DFT results

| Formula | Symmetry | Case | Theory | Smallest vertical quasi-particle gap at the G₀W₀ level with an r²SCAN reference [eV] | Minimum direct gap minus fundamental gap from G0W0 on top of r2SCAN [eV] |
|---|---|---|---|---|---|
| CsHgF$_{2}$ | P$\bar{4}$m2, no. 115 | start: r²SCAN | G0W0@r2SCAN | 3.74 | 0.54 |
| CaCN$_{2}$ | R$\bar{3}$m, no. 166 | - | G0W0@r2SCAN | 6.61 | 0.68 |
| Cs12TiPb5Sn3S4 | P1 | start: r²SCAN | G0W0@r2SCAN | 1.97 | 0.23 |
| Li$_{3}$Be$_{2}$(PO$_{4}$)F$_{4}$ | R3, no. 146 | start: r²SCAN | G0W0@r2SCAN | 10.51 | 0.00 |
| Na3Si3N5 | Cm | - | G0W0@r2SCAN | 4.95 | 0.38 |
| RbSrSi$_{2}$NH$_{6}$F$_{22}$ | P1, no. 1 | - | G0W0@r2SCAN | 10.90 | 0.00 |
| chalcopyrite ZnGeSb$_{2}$ | I$\bar{4}$2d, no. 122 | start: r²SCAN | G0W0@r2SCAN | 0.45 | 0.00 |
| quartz-type BPO4 | P3121 | - | G0W0@r2SCAN | 11.18 | 0.14 |
| RbLi(NO3)2 | P-4m2 | - | G0W0@r2SCAN | 8.67 | 0.01 |
| TiGeF$_{8}$ | R$\bar{3}$, no. 148 | start: r²SCAN | G0W0@r2SCAN | 8.12 | 0.00 |
| Ba$_{4}$Sb$_{2}$O$_{9}$ | C2/c, no. 15 | start: r²SCAN | G0W0@r2SCAN | 3.34 | 0.02 |
| Ti2GeO6 | Ibam | - | G0W0@r2SCAN | 6.69 | 0.00 |
| Pb$_{3}$SnTe$_{4}$ | P4/mmm, no. 123 | - | G0W0@r2SCAN | 0.71 | 0.00 |
| CsLi$_{3}$Ti$_{2}$F$_{12}$ | P312, no. 149 | start: r²SCAN | G0W0@r2SCAN | 10.16 | 0.00 |
| CsCl-type CsAu | - | start: r²SCAN | G0W0@r2SCAN | 3.09 | 0.67 |
| CsKAg$_{4}$Te$_{2}$Se | C2/m, no. 12 | start: r²SCAN | G0W0@r2SCAN | 0.69 | 0.00 |